Calculated properties

With r2SCAN, we obtain for ZrCo2Zn20 (Fd-3m) a Zr-site V_zz of 0.00 ×10²¹ V/m², a Co-site V_zz of -4.25 ×10²¹ V/m², an asymmetry parameter of the electric field gradient at Co of 0.00, an absolute value of eQV_zz/h at the cobalt nucleus of 43.2 MHz and a highest Co NQR frequency of 9.25 MHz.
With r2SCAN, we obtain for MgAgZnAl2 (I4mm) (remark: elastically unstable) a theoretical density of 4.60 g/cm³.
With r2SCAN, we obtain for Hf3ZrPt12 (P4/mmm) a bare plasma frequency ω_pl of 2.17 eV, a v_F,rms of 7.52 ×10⁵ m/s, a ρλ of 85.7 ×10⁻¹⁶ Ω m², a ħω_p,min of 1.93 eV, an ω_p,max of 2.28 eV and a ρλ product along the best axis of 78.0 ×10⁻¹⁶ Ω m².
With r2SCAN, we obtain for BaAg2SiS4 (I222) a Pugh's ratio B/G of 2.43, a v_l of 3.90 km/s, a transverse sound velocity of 2.01 km/s, an average speed of sound of 2.25 km/s, a Θ_D of 235 K and a minimum lattice thermal conductivity of 0.54 W/(m K).
With r2SCAN, we obtain for V5Ge3 (I4/mcm) a mean net atomic charge of V from Bader analysis of 0.75 e and a mean net atomic charge of Ge from Bader analysis of -1.25 e.
Calculations on K2PbSnTe4 (I-42m) with HSE06 yield a theoretical E_gap of 0.9 eV.
With r2SCAN, we obtain for Y3PdPt2In3 (P-62m) an In-site V_zz of -5.30 ×10²¹ V/m², an asymmetry parameter of the electric field gradient at In of 0.51, an absolute value of eQV_zz/h at the indium nucleus of 99.0 MHz and a highest In NQR frequency of 16.1 MHz.
Calculations on YMgAg2 (Fm-3m) with r2SCAN yield a bare Drude plasma energy of 5.40 eV, a lowest plasmon energy ħω_pl of 11.61 eV, a quasi-static Q_LSPR (−ε_1/ε_2) at 633 nm of 1.5, a solar absorptance of an opaque sample of 31 %, a visible light transmittance of a 10 nm film of 57 % and an absorptive part ε_2 of the interband dielectric function averaged from 800 to 2500 nm of 25.